DFT results

| Formula | Space group | Case | Functional | Remark | Result | experiment |
|---|---|---|---|---|---|---|
| zinc-blende CdS | F-43m | - | PBE+D3 | - | longitudinal speed of sound in a polycrystal 4.167 km/s; transverse speed of sound in a polycrystal 1.877 km/s; elastic Debye temperature 214.4 K | CdS (P63mc): transverse speed of sound 1.8 km/s (300 K), Debye temperature 210 K (300 K); CdS (hexagonal, point group 6mm, P63mc): longitudinal speed of sound 4500 m/s (single crystal, extensional mode) |
| HfZrO4 | P21/c | (001) surface, 8.1 Å film | HSE06@PBE | - | calculated smallest direct gap 5.064 eV | - |
| Fe2Mn (0001) surface | P-3m1, no. 164 | film 11.9 angstroms in thickness | MEAM (force field) | not the ground state | surface energy 2.05 J/m2 | - |
| ZrPt3SeS7 | - | atomically thin sheet | PET-OMat-S+D3(BJ) (machine-learned potential) | doubtful: the cell and its end members may not have kept one structure | energy of mixing from Pt4SeS7 and Zr4SeS7 as such sheets 59.32 meV/atom | - |
| KHg2 (110) surface | Imma, no. 74 | film 8.6 angstroms in thickness | r²SCAN | doubtful | density of states within about 0.2 eV of the Fermi level 0.386 states/eV per atom | - |
| SnSSe | Imma, no. 74 | neutral interstitial Sn (Sn_i), pure-element reservoirs, 24-atom supercell | r²SCAN+rVV10 | doubtful: it includes the strain energy of another functional's geometry | formation energy 0.35 eV | - |
| In2Bi | P-6m2 | (11-20) surface, 13.6 Å film | LDA | - | calculated band gap 0.00 eV | - |
| TlGaTe2 (101) surface | I4/mcm, no. 140 | film 10.5 angstroms in thickness | PBE | - | electron affinity 4.11 eV | - |
| TaNiSi | F-43m, no. 216 | neutral Si-site vacancy (VSi), pure-element reservoirs, 24-atom supercell | PET-OMat-S (machine-learned potential) | - | formation energy 1.75 eV | - |
| GaAlNP (11-20) surface | P3m1, no. 156 | film 5.2 angstroms in thickness | PET-OMAD-S+D3(BJ) (machine-learned potential) | - | surface energy 1.10 J/m2 | - |
| Al7P4As3 | R3m | - | SevenNet-l3i5 (machine-learned potential) | - | shear modulus (Hill average) 36.55 GPa; Young's modulus (Hill average) 94.96 GPa; elastic constant C11 139.5 GPa; elastic constant C12 57.09 GPa; elastic constant C13 43.98 GPa; elastic constant C33 140.4 GPa | - |
| Ga3AsSb2 | I-4m2 | (100) surface, 10.6 Å film | PBEsol | - | ionization potential 4.53 eV | - |
| SnSi2Ge3 | P3m1, no. 156 | neutral H at an interstitial site (H_i), pure-element reservoirs, 48-atom supercell | PET-OMat-S (machine-learned potential) | - | formation energy 1.10 eV | - |
| FeCo2 (0001) surface | P-3m1, no. 164 | film 6.2 angstroms in thickness | PBEsol | doubtful: it includes the strain energy of another functional's geometry | surface energy 2.51 J/m2 | - |
| HfVSe4 | P2/m, no. 10 | - | PBE+D3(BJ) | - | lattice constant a 5.923 Å; lattice constant b 3.537 Å; lattice constant c 6.144 Å; density 7.036 g/cm³; mean distance to the nearest neighbour 2.552 Å; β of the conventional cell 90.11 ° | - |
| ordered Hf0.5Ti0.5Ge (010) surface | Amm2, no. 38 | film 3.8 angstroms in thickness | PBEsol | - | surface energy 1.88 J/m2 | - |
| zinc-blende InN (110) surface | - | film 8.8 angstroms in thickness | HSE06 | - | calculated band gap 1.19 eV | bulk InN (zincblende, F-43m): band gap 0.61 eV (direct) |
| W2SSeTe2 | P3m1 | neutral Te-on-W antisite (next to 3 S and 3 Te), 24-atom cell | r²SCAN+rVV10 | doubtful | net spin moment of the cell 0.222 μB; largest spin moment on one atom 0.054 μB | - |
| CuSnO2 | P4mm, no. 99 | atomically thin sheet, 3 layers thick | PBE+D3(BJ) | doubtful: the k-mesh, or the interpolation on it, may be too coarse | work function 5.18 eV | - |
| InGaO3 | R-3, no. 148 | Zn replacing Ga (ZnGa), 1-in-8 replacement | vdW-DF-C09 | - | net spin moment of the cell 1 μB; largest spin moment on one atom 0.114 μB | - |
| Sc3AlN4 | C2/m | (010) surface, 4.6 Å film | PBEsol | - | electron affinity 3.29 eV | - |
| ordered Si0.5Ge0.5 | Cm, no. 8 | B replacing Si (BSi) (site 4 of 5), 1-in-15 replacement | PBEsol | doubtful | substitution energy 0.69 eV | - |
| GeSiC (010) surface | C2/m, no. 12 | film 5.1 angstroms in thickness | LDA | - | calculated band gap 0.00 eV | - |
| WCr2Si6 | C222, no. 21 | - | PBEsol | - | bulk modulus 217 GPa | - |
| ZrSSe | P-3m1, no. 164 | atomically thin sheet, 2 layers thick | HSE06 | - | calculated smallest direct gap 2.013 eV | - |
| spinel CuCo2S4 | - | - | PBEsol | - | density of states within about 0.4 eV of the Fermi level 0.485 states/eV per atom | - |
| TiO2(B) | - | (100)-oriented surface, film 11.7 angstroms in thickness | BLYP | - | ionization potential 7.11 eV | TiO2 (phase not stated): ionisation energy 7.3 eV |
| Cd2Zn4S3Te3 | Cm, no. 8 | neutral Cd-site vacancy (VCd) (next to 2 S and 2 Te), pure-element reservoirs, 36-atom supercell | PBEsol | doubtful: it includes the strain energy of another functional's geometry | formation energy 2.02 eV | - |
| TiPdZn2 (110) surface | P4/mmm, no. 123 | film 8.5 angstroms in thickness | PBE | - | work function 4.28 eV | - |
| Mg2TiGeO6 | R3, no. 146 | - | PBEsol | - | formation energy -2.65 eV/atom | - |
| In2GaAs3 | P3m1, no. 156 | neutral As on the Ga site (AsGa), pure-element reservoirs, 24-atom supercell | LDA | doubtful: it includes the strain energy of another functional's geometry | formation energy 1.49 eV | - |
| CSi3 | R3m, no. 160 | neutral Si-site vacancy (VSi) (next to 4 Si), calculated in a cell of 28 atoms | PBEsol | - | mean outward shift of the defect site's first shell of neighbours -0.316 Å; largest shift of a host atom 0.469 Å | - |